| Compound | Space group | Case | Theory | Result |
|---|---|---|---|---|
| Ca3MoO6 | R-3 | - | HSE12s | K_0 121 GPa |
| orthorhombic Fe3CoB2 | #42 | - | HSEsol | calculated bandgap 0.0 eV |
| orthorhombic TiGeO4 | #65 | 5 GPa | PET-OMat-S (machine-learned potential) | cell volume per atom 10 Å^3/atom |
| trigonal Al3BN3P | #156 | - | PET-OMAD-S (machine-learned potential) | cell volume per atom 11 Å^3/atom |